the reaction NH3* → NH2* + H* on Ru(0001) precovered with 1.9 chd per nm² (1.59 nm² cell, chd: 1,3-cyclohexadiene) was studied in rev-vdW-DF2 (remark: not checked against measurements), where its energy of reaction with all species adsorbed separately equals -0.31 eV. Fe substitutional at the Mo site of freestanding single-layer 2H-MoS₂ was studied in dielectric-dependent range-separated hybrid r2SCAN (remark: such values missed their lab check), where its (+1/0) defect level above the top of the valence band equals 0.85 eV, its (+1/0) defect level below the bottom of the conduction band equals 1.90 eV, its ε(+1/0) − E_vac equals -5.81 eV, its (0/-1) defect level above the top of the valence band equals 1.67 eV, its (0/-1) defect level below the bottom of the conduction band equals 1.08 eV and its ε(0/-1) − E_vac equals -4.99 eV. Within PBE0-D3(BJ)/SMD//B3LYP-D4, the aqueous cleavage of the As-O bond of As(OH)2-OAs(OH)2 (a cluster model of the native oxide of a III-V compound of As) by HF with H3O⁺ (3 more waters included explicitly, 1 mol dm⁻³ etchant with its components already associated, proceeds directly with no adduct) (remark: this method missed its lab check) is found to have a G_rel of the reactant complex (RC) at 25 °C, with the infinitely separated reactants set to zero of 11.3 kJ mol⁻¹, a G(TS) − G(separated reactants) for As–F bond making, As–O bond breaking and 2 H transfers at 25 °C of 53.4 kJ mol⁻¹ and a Gibbs free energy change from the separated reactants to the product complex at 25 °C of -0.4 kJ mol⁻¹. surface decomposition of CO₂* to CO* + O* on the Si termination of Mo₅Si₃(110) was studied in rev-vdW-DF2 (remark: not checked against measurements), where its energy of reaction with all species adsorbed separately equals -1.43 eV. Within r2SCAN, an O atom (neighbours In at 2.10 Å (which has 5 O), In at 2.11 Å (5 O), In at 2.17 Å (6 O); H at 2.09 Å; 2.09 Å from the defect) at interstitial H (charge 0; as H on metal; nearest metals Zn at 1.8 Å, Ga at 2.6 Å, Zn at 2.8 Å, In at 2.8 Å and In at 3.1 Å) in In-Ga-Zn oxide (amorphous, 4:2:3 metal atomic ratio) (remark: a learned potential made the glass; the structure isn't a minimum in HSE06; this form is never the stable one in HSE06) is found to have an atomic s spin population ρ_s in the PAW sphere of 0.006 electrons and a p component of the local spin magnetization in the PAW sphere of 0.084 electrons. the krypton–antimony neutral-atom pair in isolation (collision: head-on, energy: CM frame, electronic state: lowest found) was studied in scalar-relativistic LDA (remark: not checked against measurements), where its minimum internuclear distance at a collision energy of 1 eV equals 2.605 Å, its minimum internuclear distance at a collision energy of 3 eV equals 2.156 Å, its minimum internuclear distance at a collision energy of 10 eV equals 1.824 Å, its minimum internuclear distance at a collision energy of 30 eV equals 1.529 Å, its minimum internuclear distance at a collision energy of 100 eV equals 1.204 Å and its minimum internuclear distance at a collision energy of 300 eV equals 0.933 Å. Within rev-vdW-DF2, Mo(HF)NF/β-Mo₂N(001) (mixed Mo/N termination) (remark: this method missed its lab check; some starts fell apart, so it may be short-lived) is found to have a formation energy w.r.t. Mo(s) + HF(g) + NH₃(g) + H₂(g) of -1.02 eV. Within ωB97X-D3(BJ), the entrance-channel complex of SiCl₃(CH₂CH₂CH₃)(g) + Si(NH₂)(OSiH₃)₃(g) → Si(OSiH₃)₃(NHSiCl₂(CH₂CH₂CH₃))(g) + HCl(g) (singlet; second reactant: a molecular model of an amino group on oxide; surface modeled: silicon oxynitride) is found to have a Si-Cl bond length (bond that breaks during the reaction) of 2.05 Å, a MBO of the Si–Cl bond that breaks in the reaction of 1.15, a H-N bond length (bond that breaks during the reaction) of 1.01 Å, a MBO of the H–N bond that breaks in the reaction of 0.92, a Si-N internuclear distance for the bond formed in going from reactants to products of 3.77 Å and a silicon-nitrogen bond order from Mayer analysis for the bond that the reaction forms of 0.00. Within scalar-relativistic CCSD(T), the helium–cobalt neutral-atom pair in isolation (lowest state found, referenced to the free atoms) (remark: not checked against measurements) is found to have an interatomic potential energy U(r) at r = 0.6 Å of 67.85 eV, an interatomic potential energy U(r) at r = 0.7 Å of 40.28 eV, an interatomic potential energy U(r) at r = 0.8 Å of 24.15 eV, an interatomic potential energy U(r) at r = 0.9 Å of 14.56 eV, an interatomic potential energy U(r) at r = 1 Å of 8.870 eV and an interatomic potential energy U(r) at r = 1.1 Å of 5.518 eV. Within RPBE//rev-vdW-DF2, the reaction Al(CH3)3* → Al(CH3)2* + CH3* on Al-terminated θ-CuAl2(001) precovered with 2.2 hfac per nm² (1.83 nm² cell, hfac: hexafluoroacetylacetonate) (remark: the layer rearranges into a lower form than its reference; the surface itself rearranges; counts from the reactant's rearranged layer; the search may have missed a lower arrangement of the layer; the reactant is unbound in this method, so this means little) is found to have a barrier height from the adsorbed reactant to the transition state of 1.29 eV. Within r2SCAN, ZrO₂ in the polar orthorhombic Pca2_1 structure with Gd replacing 6.25% and Si replacing 3.12% of the cations, charge-balanced by vacancies on 1.56% of the O sites (σ = 0, Zr₂₉Gd₂SiO₆₃ SQS (one configuration), monodomain, direction 1 = longest axis, direction 3 = +P defined from the fluorite structure) (remark: not checked against measurements) is found to have an elastic stiffness C44 of 67 GPa, an elastic stiffness C55 of 58 GPa and an elastic stiffness C66 of 96 GPa. Within HSE06, a Cu_Zn-v_O pair in B4 zinc oxide (charge +2, spin 1/2, about Cs symmetry, nucleus: O with 4 Zn at 1.97 to 1.98 Å, 5.07 Å from the atom with the most spin) is found to have an isotropic ¹⁷O hyperfine constant A_iso of -1.46 MHz, a uniaxial hyperfine constant b of the oxygen-17 nucleus (A∥ = a + 2b) of -0.73 MHz, a ¹⁷O quadrupole coupling constant of -0.58 MHz, an EFG asymmetry parameter η of 0.08, a Voronoi atomic spin population ρ of 0.004 electrons and an integrated p spin density inside the atomic PAW sphere of 0.003 electrons. [Cd(C₃H₄N₂)(H₂O)₅]²⁺(aq) (octahedral, singlet, ligand bound by 1 ring N, protonated at ring N; ligand, in any protonation state: pyrazole) was studied in B3LYP-D4/C-PCM with no outer waters, where its bond length r(O-H) at the H bearing the most positive charge equals 0.971 Å, its ZPE correction equals 505.3 kJ mol⁻¹ and its Cd coordination number equals 6. Within PBEsol, wurtzite GaN with 6.25% Zn and 2.08% Mo on the cation sublattice (fully relaxed Ga₄₄Zn₃MoN₄₈ supercell, one special quasi-random structure) (remark: not checked against measurements) is found to have a cell length a of 3.193 Å and a c of 5.193 Å. A C atom (in C5HF6O2; bonded to O and 2 C; one of 2 alike) of reacted hexafluoroacetylacetone (enol) (split into C5HF6O2 (on Al) and H (on O)) on bare α-Al2O3(0001) (coverage 0.73 per nm²) was studied in r2SCAN on r2SCAN+rVV10 geometries (remark: other products may be lower), where its full span of initial-state C 1s XPS shifts within the set of like atoms (highest − lowest) equals 0.08 eV. Within HSE06, Zr-doped o-HfO₂ (Pca2₁) at 75% of the cation sites, with the dopants layered in successive adjacent cation planes perpendicular to b (σ = 0, Zr₂₄Hf₈O₆₄ supercell) is found to have an orientationally averaged static dielectric constant, clamped cell of 23.7, a static dielectric constant for E ∥ a (long axis), clamped cell of 20.3, a strain-clamped static dielectric constant ε_bb of 25.6 and a clamped static relative permittivity along the polar axis c of 25.1. Within optB88-vdW//rev-vdW-DF2, the reaction CH2COH* → CHCOH* + H* on Rh(111) (remark: the same calculation in rev-vdW-DF2 missed its lab check) is found to have a barrier height from the adsorbed reactant to the transition state of 0.35 eV. The reaction 1/2 Cl2(g) → Cl(surface) on W(110) + 4.7 Cl/nm² (adsorbed on the bare surface) (in-plane supercell area: 0.85 nm2) was studied in rev-vdW-DF2//r2SCAN+rVV10 (remark: r2SCAN+rVV10 missed its lab check), where its cumulative average reaction energy up to this coverage, starting from zero equals -2.82 eV and its average reaction energy from 3.5 per nm² to this coverage equals -2.78 eV. An O atom (bonded to 3 Ga; to 2 Ga and 1 Zn without the defect; 1.46 Å from the defect) at an O vacancy (charge +2; the missing O was bonded to 3 Ga; nearest metals Ga at 1.7 Å, Ga at 2.1 Å, Ga at 2.7 Å, Ga at 2.7 Å and In at 3.3 Å) in InGaZnO₄ (amorphous, quench rate = 3 K/ps) was studied in r2SCAN (remark: such values missed their lab check; a learned potential made the glass; includes a lasting rearrangement of the glass), where its ¹⁷O NMR quadrupolar coupling parameter C_Q equals 5.29 MHz and its EFG asymmetry parameter η equals 0.41. A Si atom (bonded to 4 H) of intact adsorbed SiH4 on clean β-Si₃N₄(0001) surface (θ = 0.67 nm⁻²) was studied in r2SCAN ΔSCF on r2SCAN+rVV10 geometries (remark: not checked against measurements; the surface is metastable, as it has a lower form; at best metastable, as a reacted form is lower), where its silicon 2p3/2 core-electron binding energy shift (ΔCEBE) from Si bonded to 4 H in gaseous SiH₄ equals -0.37 eV, its Si 2p3/2 CLS in the initial-state approximation, relative to Si bonded to 4 H in an isolated SiH₄ molecule equals 1.62 eV and its screening term in ΔE_B(Si 2p3/2) relative to Si bound to 4 H in SiH₄(g) equals -1.99 eV. Cr_Si in diamond cubic silicon (space group Fd-3m, no. 227) (charge -1, spin 3/2, about C3v symmetry, nucleus: Cr with 4 Si at 2.43 Å, part of the defect and with the most spin) was studied in r2SCAN on HSE06 geometries (remark: transition-metal guests' couplings missed their lab check; the orbital term is left out, and may be large; in a test radical the isotropic part was over 25% off the all-electron value), where its A_iso(⁵³Cr) equals -5.68 MHz and its b(⁵³Cr) (hyperfine convention A∥ = a_iso + 2b) equals -3.17 MHz. A freestanding 1.91-nm-thick (110)-oriented thin film of IrAl (space group Pm-3m, no. 221) (9 ML thick) was studied in PBEsol + non-self-consistent spin-orbit coupling on rescaled r2SCAN geometries, where its electronic density of states at the Fermi energy, N(E_F) equals 0.236 states/(eV atom). wurtzite Al0.67Sc0.33N with Ca on 6.25% of the cation sites and compensating vacancies on 2.08% of the N sites (stress-free, one quasi-random Al29Sc16Ca3N47 cell) was studied in LDA, where its piezoelectrically stiffened longitudinal sound velocity along the c axis equals 8.44 km s⁻¹. the gas-phase reaction CH3CH(CH3)NCHCH3 → CH3CHCH2 + CH3CHNH was studied in transition-state theory on ωB97M(2)//PBE0-D3(BJ) with Lindemann falloff (remark: the same calculation in ωB97M-V missed its lab check on main-group rates), where its log10 of the rate coefficient in s⁻¹ at 300 °C with N₂ as bath gas at 100 Pa equals -13.0. Within HISS, Hᵢ in zinc-blende indium phosphide (space group F-43m, no. 216) (total magnetic moment 1 μB for q = 0 and 0 μB for q = -1, metastable configuration at q = 0) (remark: one charge is never the lowest (negative U); such values missed their lab check) is found to have an emission bandwidth at 0 K for electron capture by a center of charge 0 of 0.17 eV. the gas-phase reaction AlH3(NMe3) + NH3 → AlH2(NH2)(NMe3) + H2 was studied in transition-state theory on CCSD(T)//PBE0-D3(BJ) (remark: not checked against measurements; the barrier from the reactants' complex may be much higher), where its log10 of the pseudo-first-order rate constant in s⁻¹ at 100 Pa of co-reactant and 200 °C equals -5.9, its log10 of the pseudo-first-order rate constant in s⁻¹ at 100 Pa of co-reactant and 300 °C equals -4.4 and its log10 of the pseudo-first-order rate constant in s⁻¹ at 100 Pa of co-reactant and 400 °C equals -3.3. Within PBEsol + Boltzmann transport with a constant mean free path, hexagonal vanadium diboride (r2SCAN-relaxed structure) (remark: the same calculation in r2SCAN missed its lab check) is found to have a weak-field ordinary Hall coefficient at 295 K with the magnetic field along the a axis of -0.422 ×10⁻¹⁰ m³/C, a weak-field ordinary Hall constant at 295 K for a c-axis field (positive if hole-like) of -0.299 ×10⁻¹⁰ m³/C and an ordinary ⟨R_H⟩ (295 K, B → 0, orientation average) of -0.381 ×10⁻¹⁰ m³/C. an isolated pair of neutral Co and I atoms (lowest electronic state found, relative to the separate atoms) was studied in scalar-relativistic CCSD(T) (remark: not checked against measurements), where its interatomic potential energy U(r) at r = 1.5 Å equals 15.90 eV, its interatomic potential energy U(r) at r = 1.6 Å equals 9.332 eV, its interatomic potential energy U(r) at r = 1.8 Å equals 1.993 eV, its interatomic potential energy U(r) at r = 2 Å equals -1.083 eV and its interatomic potential energy U(r) at r = 2.2 Å equals -2.186 eV. Interstitial Cr diffusion in wurtzite aluminum nitride (space group P6₃mc, no. 186) (path: the lowest for long-range travel within one plane, charge 0) was studied in r2SCAN (remark: a change of spin could lower the barrier; the supercell may bias an open shell's anisotropy; not checked against measurements), where its E_m(ΔV/V_0 = -1.5%, hydrostatic strain) equals 1.203 eV, its E_m(ΔV/V_0 = +1.5%, hydrostatic strain) equals 0.837 eV, its E_m at +2% biaxial (001) in-plane strain equals 0.989 eV, its E_m under [100] uniaxial stress at -1% strain (most favourable orientation) equals 0.967 eV and its E_m under [100] uniaxial stress at +1% strain (most favourable orientation) equals 1.009 eV. Within r2SCAN, heavily H-doped ZnO (P6₃mc) at a doping level of 8.8×10²⁰ cm⁻³ (2.08% of O replaced) (ordered doping, neutral 3m-symmetry centers, lattice parameters constrained to undoped r2SCAN values, excluding spin-orbit coupling) (remark: the same calculation in HSE06 missed its lab check; another form is close in energy, and other methods may prefer it) is found to have a Fermi energy measured from the top of the valence band of 2.304 eV, an absorption-edge blueshift of 1.188 eV, a conduction-electron optical mass m_opt of 0.479 m_0 and an intraband plasma frequency of 1.59 eV. the bromine–mercury neutral-atom pair in isolation (for the lowest-energy unrestricted determinant found) was studied in scalar-relativistic r2SCAN, where its number of unpaired electrons (n_α − n_β) at r = 0.35 Å equals 1, its number of unpaired electrons (n_α − n_β) at r = 0.4 Å equals 3, its number of unpaired electrons (n_α − n_β) at r = 0.45 Å equals 1, its number of unpaired electrons (n_α − n_β) at r = 0.5 Å equals 1, its number of unpaired electrons (n_α − n_β) at r = 0.6 Å equals 1 and its number of unpaired electrons (n_α − n_β) at r = 0.7 Å equals 1. the aqueous cleavage of the Al-O bond of Al(OH)2(H2O)-OSi(OH)3 (a cluster model of a silicate of Al) by HF (3 further explicit waters, etchant at 1 mol/L, a path on which the metal first binds the new group) was studied in LC-ωPBE-D3(BJ)/SMD//B3LYP-D4 (remark: this method missed its lab check; includes the metal's uptake of water; the metal may hold too few waters; forms with a further bridge, which can be much lower, were left out), where its G_rel of the reactant complex (RC) at 25 °C, with the infinitely separated reactants set to zero equals -10.8 kJ mol⁻¹, its Gibbs free energy difference ΔG at 25 °C of transition state 1 (Al-F formation accompanied by H transfer) with respect to the sum of the isolated reactants equals 16.5 kJ mol⁻¹, its ΔG(INT1) at 25 °C relative to separated reactants (scissile bond intact, incoming non-water ligand coordinated to the metal) equals -43.9 kJ mol⁻¹, its Gibbs energy ΔG of transition state 2 (transfer of hydrogen) relative to the infinitely separated reactants at 25 °C equals -11.7 kJ mol⁻¹, its ΔG of the second intermediate vs. separated reactants (bond intact, new ligand other than H2O on the metal, 25 °C) equals -21.3 kJ mol⁻¹ and its Gibbs free energy change from the isolated reactants to transition state 3 (aluminum–oxygen bond scission) at 25 °C equals 0.1 kJ mol⁻¹.